Computed values

crystal & case & functional & result \\
\hline
gas-phase conversion of TaBr₅ to Ta(OOH)Br₄ via protonolysis by H₂O₂ with release of HBr & - & ωB97X-D3(BJ) & Ta-Br distance (reacting bond in the first reactant) 2.46 Å; Ta-Br Mayer bond order (reacting bond in the first reactant) 1.15; Hirshfeld charge on the Ta in the first reactant 0.48 e; H-O distance (reacting bond in the second reactant) 0.97 Å; H-O Mayer bond order (reacting bond in the second reactant) 0.98 \\
gas-phase conversion of TaBr₅ to Ta(PH₂)Br₄ via protonolysis by PH₃ with release of HBr & - & ωB97X-D3(BJ) & Ta-Br distance (reacting bond in the first reactant) 2.46 Å; Ta-Br Mayer bond order (reacting bond in the first reactant) 1.15; Hirshfeld charge on the Ta in the first reactant 0.48 e; H-P distance (reacting bond in the second reactant) 1.42 Å; H-P Mayer bond order (reacting bond in the second reactant) 0.98 \\
TaBr₄F···HF precursor complex on the gas-phase protolysis pathway to TaBr₃F₂ + HBr & singlet state & ωB97X-D3(BJ) & Ta-Br distance (bond that the reaction breaks) 2.52 Å; Ta-Br Mayer bond order (bond that the reaction breaks) 0.96; H-F distance (bond that the reaction breaks) 0.95 Å; H-F Mayer bond order (bond that the reaction breaks) 0.88; Ta-F distance (bond that the reaction forms) 2.43 Å; Ta-F Mayer bond order (bond that the reaction forms) 0.23 \\